[PBE] ordered Si2.5Ge0.5N4 (Cc, #9), C_N (site 5 of 8), 1 in 16: net spin magnetic moment per cell = 0.999 μB, largest atomic spin magnetic moment = 0.373 μB
[HSEsol] BiAlS3 (P3m1, #156): theoretical band gap = 2.15 eV
[PBE] MoSTe, two-dimensional (2D) nanosheet, under +1% of biaxial strain in its plane (remark: doubtful): CBM depth below vacuum = 3.55 eV
[r2SCAN] NiCuZn2 (Pmmm, #47) (remark: doubtful: it includes the strain energy of another functional's geometry): formation energy per atom = -0.17 eV atom⁻¹